DFT results

* 4H-SiC [P63mc], Zn on C's site, 4H polytype, hexagonal (h) C site, neutral, 2 unpaired electrons: DFT (PBEsol) (remark: its small supercell probably lowers the symmetry; from a small supercell, whose images affect the defect strongly; sensitive to a small gap between the defect's levels) on-site force constant of Zn (softest direction) 14.5 eV/Å², on-site force constant of Zn (intermediate direction) 14.8 eV/Å², on-site force constant of Zn (stiffest direction) 20.9 eV/Å²
* hexagonal GaN, Zn-for-Ga substitution, charge state -1: HSE06 hybrid DFT on-site force constant of Zn (softest direction) 11.3 eV/Å², on-site force constant of Zn (intermediate direction) 11.6 eV/Å², on-site force constant of Zn (stiffest direction) 11.6 eV/Å²
* diamond (C), Zn at a substitutional site, +1 charge state with 3 unpaired e⁻: HSE06 hybrid DFT (remark: its small supercell probably lowers the symmetry; from a small supercell, whose images affect the defect strongly) on-site force constant of Zn (softest direction) 29.8 eV/Å², on-site force constant of Zn (intermediate direction) 29.8 eV/Å², on-site force constant of Zn (stiffest direction) 30.0 eV/Å²